H-loss channel forming SiO(OH)⁻ in DEA to gaseous Si(O)H(OH) by CCSD(T)//ωB97X-D3(BJ) (remark: not checked against measurements) => E_th (thermochemical, 0 K) 1.16 eV
electron-impact cracking of ReS₂ gas to ReS⁺ + S + 2e⁻ by ωB97M-V//ωB97X-D3(BJ) (remark: not checked against measurements) => E_th (thermochemical, 0 K) 12.97 eV
gas-phase ion-pair formation e⁻ + ZnEt(NiPr2) → ZnEt⁻ + NiPr2⁺ (rearranged) + e⁻ by r2SCAN-D4//ωB97X-D3(BJ) (remark: not checked against measurements) => E_th (thermochemical, 0 K) 7.44 eV
the gas-phase dissociative electron attachment e⁻ + SMe → H2CS⁻ + H, parent molecule: methanethiyl radical by CCSD(T)//ωB97X-D3(BJ) (remark: not checked against measurements) => E_th (thermochemical, 0 K) 1.71 eV
loss of O⁻ from NbOCl₃ on gas-phase electron attachment to leave neutral NbCl₃ by B2GP-PLYP-D3(BJ)//ωB97X-D3(BJ) (remark: not checked against measurements) => E_th (thermochemical, 0 K) 6.38 eV
the gas-phase dissociative ionization e⁻ + Ti(NEt2)2 → Ti(NEt2)⁺ (rearranged) + NEt2 + 2 e⁻ by PBE0-D3(BJ)//ωB97X-D3(BJ) (remark: not checked against measurements) => E_th (thermochemical, 0 K) 8.96 eV
dissociative electron attachment to gas-phase CF₃CH₂OH forming CH₂OH⁻ and CF₃, parent molecule: 2,2,2-trifluoroethanol by r2SCAN-D4//ωB97X-D3(BJ) (remark: not checked against measurements) => E_th (thermochemical, 0 K) 4.15 eV
gas-phase dissociative ionization e⁻ + Ru(CO)3(py) → Ru(CO)2(py) + CO⁺ + 2 e⁻, py: pyridine by B2GP-PLYP-D3(BJ)//ωB97X-D3(BJ) (remark: not checked against measurements) => E_th (thermochemical, 0 K) 15.79 eV
F⁺ fragment ion production via e⁻ + TaF₂(OH) → TaF(OH) + F⁺ + 2e⁻ in the gas phase by PBE0-D3(BJ)//ωB97X-D3(BJ) (remark: not checked against measurements; a ground state's spin is unsure) => E_th (thermochemical, 0 K) 23.80 eV
H⁺ fragment ion production via e⁻ + Si(O)H(OH) → SiO(OH) + H⁺ + 2e⁻ in the gas phase by B2GP-PLYP-D3(BJ)//ωB97X-D3(BJ) (remark: not checked against measurements) => E_th (thermochemical, 0 K) 17.25 eV
gas-phase dissociative electron attachment e⁻ + Rh(EtCp)(C2H4)2 → Rh(EtCp)(C2H4)⁻ + C2H4 by ωB97M-V//ωB97X-D3(BJ) (remark: not checked against measurements) => E_th (thermochemical, 0 K) 0.56 eV
dissociative electron attachment to gas-phase Hf(GeH₃)Cl₃ forming GeH₃⁻ and HfCl₃ by B2GP-PLYP-D3(BJ)//ωB97X-D3(BJ) (remark: not checked against measurements) => E_th (thermochemical, 0 K) 1.25 eV
gas-phase dissociative ionization e⁻ + GaMe(OtBu) → Ga(OtBu) + CH3⁺ + 2 e⁻ by ωB97M-V//ωB97X-D3(BJ) (remark: not checked against measurements) => E_th (thermochemical, 0 K) 10.60 eV
the gas-phase ion-pair formation e⁻ + Mo(CO) → Mo⁻ + CO⁺ + e⁻ by CCSD(T)//ωB97X-D3(BJ) (remark: not checked against measurements) => E_th (thermochemical, 0 K) 13.60 eV
gas-phase dissociative ionization e⁻ + GeMe3(O2CH) → GeMe2(O2CH)⁺ + CH3 + 2 e⁻ by r2SCAN-D4//ωB97X-D3(BJ) (remark: not checked against measurements) => E_th (thermochemical, 0 K) 9.33 eV
the gas-phase dissociative electron attachment e⁻ + MnOF2 → MnOF + F⁻ by B2GP-PLYP-D3(BJ)//ωB97X-D3(BJ) (remark: not checked against measurements; the double hybrid and the other functionals disagree; spin-contaminated) => E_th (thermochemical, 0 K) 0.06 eV
dissociative electron attachment to gas-phase CuF producing Cu⁻ and F by CCSD(T)//ωB97X-D3(BJ) (remark: not checked against measurements) => E_th (thermochemical, 0 K) 3.02 eV
gas-phase ion-pair formation e⁻ + AsCl2(SMe) → AsCl2⁺ + SMe⁻ + e⁻ by ωB97M-V//ωB97X-D3(BJ) (remark: not checked against measurements) => E_th (thermochemical, 0 K) 9.27 eV
gas-phase ion-pair formation e⁻ + WF5(OSiMe3) → WF4(OSiMe3)⁺ + F⁻ + e⁻ by ωB97M-V//ωB97X-D3(BJ) (remark: not checked against measurements) => E_th (thermochemical, 0 K) 9.01 eV
gas-phase dissociative ionization e⁻ + BMe2(OtBu) → BMe2⁺ + OtBu + 2 e⁻ by ωB97M-V//ωB97X-D3(BJ) (remark: not checked against measurements) => E_th (thermochemical, 0 K) 11.69 eV
gas-phase dissociative electron attachment e⁻ + Sb(SiMe3)3 → Sb(SiMe3)2⁻ + SiMe3 by B2GP-PLYP-D3(BJ)//ωB97X-D3(BJ) (remark: not checked against measurements) => E_th (thermochemical, 0 K) 1.08 eV
loss of F⁻ from MoF₃Cl₂ on gas-phase electron attachment to leave neutral MoF₂Cl₂ by r2SCAN-D4//ωB97X-D3(BJ) (remark: not checked against measurements) => E_th (thermochemical, 0 K) 0.70 eV
the gas-phase dissociative electron attachment e⁻ + MoMe(CO)2 → Mo(CO)2⁻ + CH3 by ωB97M-V//ωB97X-D3(BJ) (remark: not checked against measurements; unsure, as CCSD(T) disagrees) => E_th (thermochemical, 0 K) 1.49 eV
the gas-phase dissociative ionization e⁻ + WH2F → WHF⁺ + H + 2 e⁻ by B2GP-PLYP-D3(BJ)//ωB97X-D3(BJ) (remark: not checked against measurements) => E_th (thermochemical, 0 K) 11.24 eV